Formula & Space group & System & Theory & Remark & Defect formation energy at mid-gap [eV] \\
\hline
In1 O6 Y3 & R-3 & Gd_Y center, in the growth environment that most promotes this defect & r2SCAN with HSE06 band edges & further charges may be stable & 0.07 \\